* monoclinic hafnium(IV) oxide, (Ta_Hf–N_O) defect complex, on O bonded to 4 Hf at 2.20 Å on average, magnetization 0 μB per cell at charge 0 and 1 μB per cell at charge -1: HISS (remark: the host also self-traps holes; such values missed their lab check) PL FWHM (0 K, hole capture, initial charge -1) 0.56 eV
* 4H-carborundum, (V_Si–Mg_Si) defect complex, Si(k) and Si(k) sites, total magnetization 1 μ_B (q = -1) and 2 μ_B (q = -2), metastable structure at q = -2: HISS (remark: the same atoms are lower as another defect; may be a broken-symmetry spin state; the spin is unsure; the pair isn't bound at some charges; such values missed their lab check) FWHM at 0 K of the luminescence from electron capture by a centre of charge -1 0.33 eV, PL FWHM (0 K, hole capture, initial charge -2) 0.45 eV
* cubic diamond (carbon), (Hᵢ–As_C) defect complex, net spin moment: 1 μB for charge +1, 0 μB for charge 0, metastable defect configuration for charge +1: r²SCAN (remark: the pair isn't bound at some charges; such values missed their lab check) FWHM at 0 K of the luminescence from electron capture by a centre of charge +1 0.40 eV, PL FWHM (0 K, hole capture, initial charge 0) 0.33 eV
* wurtzite GaN (P63mc), Cd on Ga's site next to a vacancy of Ga, net spin 2 μB at charge -2 and 1 μB at charge -3: HISS (remark: the pair isn't bound at some charges; such values missed their lab check) FWHM at 0 K of the luminescence from electron capture by a centre of charge -2 0.45 eV, PL FWHM (0 K, hole capture, initial charge -3) 0.43 eV